DFT results

Ge2SnSi5 [Cm]; GGA-PBEsol; formation energy from the elements: 0.16 eV per atom
cobalt gallium germanide (Co2GaGe) [#225]; MACE-MPA-0 (machine-learned potential); formation energy from the elements: -0.18 eV per atom
ordered Sc0.75In0.25N [#47]; GGA-PBEsol; formation energy from the elements: -1.51 eV per atom
Ge1 Hf1 O8 Ti2 [#65]; r2SCAN meta-GGA; formation energy from the elements: -3.08 eV per atom
Ba-Sr-La-Ag compound BaSrLa2Ag8 [#71]; GGA-PBEsol; formation energy from the elements: -0.25 eV per atom
lanthanum platinum iridium phosphide (LaPtIrP2) [#119]; SCAN; formation energy from the elements: -0.95 eV per atom
ordered CdS0.25Se0.75 [#166]; r2SCAN meta-GGA; formation energy from the elements: -0.68 eV per atom
HfSe [P-6m2]; r2SCAN meta-GGA; formation energy from the elements: -1.33 eV per atom